Simulation summary

According to HSEsol, a (010) slab of scandium aluminum nitride (Sc3AlN4) [C2/m, #12] (thickness t = 6.2 Å) has a calculated smallest direct gap of 2.301 eV. At the HSE06@PBE level, a (11-20) slab of cadmium zinc selenide (CdZn2Se3) [P3m1, #156] (thickness t = 4.0 Å) shows a calculated smallest direct gap of 3.187 eV. At the DFT (PBE) level, a (11-20) slab of 15R-ZnS [R3m, #160] (thickness t = 5.8 Å) shows a calculated smallest direct gap of 2.598 eV. In experiments on bulk ZnS (zincblende, F-43m), the band gap is 3.68 eV (300 K). According to HSE06@PBE, a (100) thin film of InGa2P2As (roughly 8 angstroms thick, using the ordered phase's crystallographic axes, outermost arsenic atoms replaced by antimony) has a calculated smallest direct gap of 1.909 eV.